First-principles data

Calculations on tantalum incorporated on the hafnium sublattice in orthorhombic CuBiHfS4 in #74 (substituted fraction x = 1/4) with r2SCAN yield a substitution energy E_sub of 2.31 eV.
With OFR2, we obtain for tin incorporated on the silicon sublattice in orthorhombic Ag2CdSiS4 in #31 (substituted fraction x = 1/4) (remark: doubtful: it includes the strain energy of another functional's geometry) a substitution energy E_sub of 0.95 eV.
Calculations on titanium incorporated on the hafnium sublattice in trigonal Hf2NbC3 in #164 (substituted fraction x = 1/8) with PBEsol yield a substitution energy E_sub of 0.41 eV.
Calculations on gallium incorporated on the indium sublattice (11-fold site) in orthorhombic Y2In3 in #43 (substituted fraction x = 1/18) with r2SCAN yield a substitution energy E_sub of -0.03 eV.
With PBEsol, we obtain for V substituting for Po in Rb2PoCl6 in I4/m (1 in 4) a substitution energy E_sub of -1.85 eV.
Calculations on Zr substituting for Hf in VHf2TaC4 in R-3m (1 in 8) with MS-PBEl (remark: doubtful: it includes the strain energy of another functional's geometry) yield a substitution energy E_sub of 0.18 eV.
Calculations on selenium incorporated on the copper sublattice in chalcopyrite CuAlS2 (substituted fraction x = 1/8) with HSE06 (remark: doubtful: it includes the strain energy of another functional's geometry) yield a substitution energy E_sub of 3.53 eV.
With r2SCAN, we obtain for vanadium incorporated on the iron sublattice in L12 Fe3Pt (substituted fraction x = 1/24) (remark: doubtful: it includes the strain energy of another functional's geometry) a substitution energy E_sub of -0.45 eV.
With LDA, we obtain for cobalt incorporated on the manganese sublattice in tetragonal MnGe2 in #140 (substituted fraction x = 1/8) (remark: doubtful: it includes the strain energy of another functional's geometry) a substitution energy E_sub of 0.32 eV.
Calculations on Zn substituting for Cd in Ag2CdSiSe4 in I-42m (1 in 4) with r2SCAN yield a substitution energy E_sub of 0.12 eV.
With vdW-DF2, we obtain for Ga substituting for B in Ba3Pt7B2 in C2/m (1 in 6) (remark: doubtful: it includes the strain energy of another functional's geometry) a substitution energy E_sub of 0.03 eV.
Calculations on gold incorporated on the molybdenum sublattice in hexagonal MoAl5 in #182 (substituted fraction x = 1/8) with HSE06 yield a substitution energy E_sub of 1.90 eV.
Calculations on Zr substituting for Hf in HfNb2Mo in F-43m (1 in 8) with HSE06 (remark: doubtful: it includes the strain energy of another functional's geometry) yield a substitution energy E_sub of -0.04 eV.
With LDA, we obtain for mercury incorporated on the boron sublattice (site 4 of 4) in monoclinic B3Si in #12 (substituted fraction x = 1/48) (remark: doubtful: it includes the strain energy of another functional's geometry) a substitution energy E_sub of 5.76 eV.
Calculations on sodium incorporated on the lithium sublattice in monoclinic LiInW2O8 in #15 (substituted fraction x = 1/4) with r2SCAN yield a substitution energy E_sub of 0.36 eV.
Calculations on Te substituting for S (4-fold site) in MgS2O7 in P-1 (1 in 8) with PBEsol yield a substitution energy E_sub of 3.49 eV.